DFT results

Crystal  Space group  Case  Functional  Remark  Result
trigonal RhLiNa2H6  P-3m1, No. 164  +0.8% biaxial strain parallel to (0001)  HSE  -  volume per atom 11.9 Å^3/atom
In2Ga2AlAs5  I-4m2  -  PET-OMat-S (machine-learned potential)  -  minimum optical phonon frequency ω_min at the Γ point (imaginary modes negative) 46.10 1/cm
orthorhombic Ag4Pt3Pd2  Fmm2, No. 42  -  HISS  -  mean density of states in a window of roughly ±0.4 eV centred on EF 0.350 states/eV per atom; formation energy referenced to the I4/mmm phases of Pd5Ag4 and Pt5Ag4 17.18 meV atom⁻¹
cubic GaRhRuZr  F-43m, No. 216  [110]–[001] shear strain: +1.12%  SevenNet-l3i5 (machine-learned potential)  without LO-TO splitting  highest phonon wavenumber at q = 0 (without LO–TO splitting) 179 1/cm
hexagonal Sc2SbTe  P-6m2, No. 187  -  PET-MAD-S 1.6 (machine-learned potential)  -  E_f -1.28 eV per atom
BaZnInGa2  Imm2  -  MACE-MPA-0 (machine-learned potential)  -  K0 41 GPa
NiZnGa  Amm2  -  LDA  -  E_f -0.30 eV per atom
orthorhombic Ta3P5  Cmcm, No. 63  +3% (010) biaxial strain, out-of-plane dimension fixed  r²SCAN  -  mean density of states in a window of roughly ±0.4 eV centred on EF 0.460 states/eV per atom; strain energy per atom 21.30 meV atom⁻¹; average in-plane stress (tensile positive) 5.647 GPa
Sc2Se2Te  Immm  +1% biaxial strain in the (100) plane  r²SCAN  -  lattice parameter a 3.965 Å; length of lattice vector b 5.430 Å; unit-cell parameter c 12.79 Å; density 4.527 g/cc; average nearest-neighbor distance 2.740 Å; shortest Se–neighbor distance in the first coordination shell 2.695 Å
tetragonal AlSnMn  P42/mmc, No. 131  with the lattice vectors of MnGaAl  GGA-PBEsol  -  minimum optical phonon frequency ω_min at the Γ point (imaginary modes negative) 57.84 1/cm
hexagonal Cu2TaTi  P-6m2, No. 187  -  PET-OMAD-S (machine-learned potential)  without LO-TO splitting  highest phonon wavenumber at q = 0 (without LO–TO splitting) 234 1/cm
SnGe7Si4  P1  +1.6% biaxial strain in the (001) plane  GFN1-xTB (tight binding)  -  volume per atom 24.5 Å^3/atom
MoRh2Zn  P4/mmm  -  PET-OMat-S (machine-learned potential)  -  isotropic shear modulus μ (Hill approximation) 99.64 GPa; VRH-averaged elastic modulus E 257.0 GPa; elastic modulus C11 362.5 GPa; elastic modulus C12 111.2 GPa; elastic modulus C13 157.9 GPa; elastic modulus C33 260.2 GPa
Hf2RuCu  Fm-3m  -  MS-PBEl  -  mean density of states in a window of roughly ±0.2 eV centred on EF 0.686 states/eV per atom; Fermi velocity averaged over the Fermi surface 3.786 10⁵ m/s
monoclinic InGaBAlSb4  Pm, No. 6  -  r²SCAN  -  mean density of states in a window of roughly ±0.2 eV centred on EF 0.034 states/eV per atom
monoclinic NbTaSn2O7  Cm, No. 8  -  SevenNet-l3i5 (machine-learned potential)  -  transverse wave speed cT in a polycrystalline solid 2.313 km s⁻¹; elastic-constant Debye temperature TD 317.7 K